According to r2SCAN, La5PdGa2 [Pbam, orthorhombic] has a spectral reflectance R(λ) at 450 nm of 55 %, a spectral reflectance R(λ) at 550 nm of 59 %, a spectral reflectance R(λ) at 633 nm of 59 % and a spectral reflectance R(λ) at 650 nm of 59 %. At the r2SCAN level, Cu4Ge [Imma] shows a mean Cu Bader volume of 11.6 Å³ and a mean Ge Bader volume of 15.1 Å³. At the r2SCAN level, Zr6RuCu5 [Cmmm, orthorhombic] shows a mean atoms-in-molecules (AIM) charge on Zr of 1.33 e, a mean atoms-in-molecules (AIM) charge on Ru of -1.95 e and a mean atoms-in-molecules (AIM) charge on Cu of -1.20 e. According to r²SCAN+rVV10, VTeS [C2/m, monoclinic] has a Vzz(S) of -3.04 ×10²¹ V/m², an EFG asymmetry parameter η at the S site of 0.23, a magnitude of CQ(S) of 5.09 MHz and a highest zero-field quadrupole resonance frequency of the S nuclei of 2.57 MHz. At the r²SCAN+rVV10 shifted to the HSE06 gap level, C19H12BrN3O2 [P-1] shows a calculated blueshift of the absorption onset from the bandgap of 0.43 eV, an E_onset (direct absorption, α = 10/μm) of 2.83 eV, a coefficient of direct absorption for 589 nm light of 0.00 per μm and an ideal solar cell efficiency η (thickness L = 0.5 μm, direct absorption) of 9.1 %. According to r2SCAN, CoIr [R-3m] has a Vzz(Co) of -1.09 ×10²¹ V/m², an EFG asymmetry parameter η at the Co site of 0.00, a magnitude of CQ(Co) of 11.0 MHz and a highest zero-field quadrupole resonance frequency of the Co nuclei of 2.36 MHz. According to r2SCAN, SrCoIn5 [P4/mmm, tetragonal] has a shear modulus of 32.8 GPa, an elastic modulus (E) of 81.1 GPa, a ν of 0.24, a density ρ of 7.16 g cm⁻³, a bulk modulus (K) of 51.5 GPa and a universal elastic anisotropy (AU) of 0.06. According to r²SCAN+rVV10, CuGeSe3 [P21/m, monoclinic] has a real permittivity ε′ at 633 nm of 6.1 and an imaginary relative permittivity (2nk) at 633 nm of 7.6. At the r2SCAN level, La5Co2Te [I4/mcm, tetragonal] shows a magnetization of 0.011 T and a spin polarization of the density of states at the Fermi level of -10 %. At the r2SCAN level, HfTaNi6 [P-6m2, hexagonal] shows an E_f of -0.41 eV per atom. At the r2SCAN level, ScPt2Cu [Pmmm, orthorhombic] shows an interband part of Im ε(ω) at a photon energy of 0.5 eV of 24, an interband part of Im ε(ω) at a photon energy of 0.75 eV of 25, an interband part of Im ε(ω) at a photon energy of 1 eV of 31, an interband part of Im ε(ω) at a photon energy of 1.25 eV of 26, an interband part of Im ε(ω) at a photon energy of 1.5 eV of 26 and an interband part of Im ε(ω) at a photon energy of 2 eV of 23. According to HSE06, Na5H7S4O18 [P-1] has a calculated lowest direct bandgap of 7.39 eV and a calculated energy gap including spin-orbit interaction of 7.39 eV. At the r2SCAN level, LaNi2Zn3 [P6/mmm, hexagonal] shows an elastic stiffness C11 of 150 GPa, an elastic stiffness C12 of 68.3 GPa, an elastic stiffness C13 of 91.0 GPa, an elastic stiffness C33 of 158 GPa and an elastic stiffness C44 of 49.0 GPa. At the HSE06 level, Li2WCl6 [R-3, rhombohedral] shows a largest magnitude of the magnetisation integrated over one W-centred atomic sphere of 1.23 μB. According to r²SCAN+rVV10 shifted to the HSE06 gap, Cs4Sn3Br10 [I4/mmm] has a no(589 nm) of 2.53 and an index of refraction for c-polarized light (589 nm) of 2.41. According to r2SCAN, YIrF7 [P21/c, monoclinic] has an elastic stiffness C11 of 96.3 GPa, an elastic stiffness C12 of 30.5 GPa, an elastic stiffness C13 of 44.7 GPa, an elastic stiffness C22 of 70.5 GPa, an elastic stiffness C23 of 47.4 GPa and an elastic stiffness C33 of 99.4 GPa.